{"formula": "Au at the Σ3 (111)[1-10] symmetric tilt grain boundary in bcc Mo", "case": "one solute atom per 0.69 nm²", "xc": "r²SCAN", "remark": "not checked against measurements", "solute segregation energy at the as-cleaved fracture surface, no redistribution to more stable sites, relative to a substitutional site in bulk Mo (negative means attraction to the surface) [eV]": -1.95}